We ran LDA on monoclinic (P21/c) HfO2 with Ba on 3.12% of the cation sites and compensating vacancies on 1.56% of the O sites (clamped to the polar phase's (001) plane at -1% biaxial strain, in its own lowest orientation, one quasi-random Hf31BaO63 cell) (remark: not checked against measurements) and found that its ε_r^S (static, mean) is 17.2, its static κ normal to the film at fixed strain, long axis out-of-plane, 2-fold axis in-plane is 14.8, its mean electronic dielectric constant is 5.01, its smallest principal component of the clamped static dielectric tensor is 14.4, its intermediate principal value of the clamped static dielectric tensor is 18.4 and its largest principal static relative permittivity ε^S is 18.9.